Calculated properties

Compound & Symmetry & Case & Functional & Share of the ballistic conductance (layer 12 from the top, Si) [%] & Share of the ballistic conductance (layer 13 from the top, Si) [%] & Share of the ballistic conductance (layer 14 from the top, Si) [%] & Share of the ballistic conductance (layer 15 from the top, Si) [%] & Share of the ballistic conductance (layer 16 from the top, Ti) [%] & Share of the ballistic conductance (layer 17 from the top, Ti) [%] \\
\hline
orthorhombic titanium disilicide & Fddd & free-standing (111) nanofilm (thickness 1.24 nm), with a the shortest axis and c the longest, 20 atomic layers, both faces Si-terminated and cut 0.28 Å above the next Si layer, with 4.4 Cl atoms/nm² adsorbed in an ordered layer on the top face, 300 K, current along [1-10], by projection on atomic spheres & r2SCAN meta-GGA & 1.3 & 1.1 & 1.1 & 1.2 & 13.8 & 14.8 \\